Simulation summary

Formula & Space group & System & Theory & Remark & Result \\
\hline
TiSi & Cmmm & - & PBEsol & without LO-TO splitting & highest zone-center phonon 365 cm⁻¹ \\
trigonal Ti$_{2}$HfCN$_{2}$ & #156 & - & PET-OMAD-S (machine-learned potential) & - & formation energy -1.63 eV per atom \\
RuCoPtSi6 & P-3m1 & P-3m1 order with 0% unlike pairs & PET-OMat-S (machine-learned potential) & - & volume 14.8 Å³ per atom \\
cubic BaSrZr$_{2}$O$_{6}$ & #225 & - & optB88-vdW & - & lowest optical phonon at the zone centre (negative if imaginary) -138.9 cm⁻¹ \\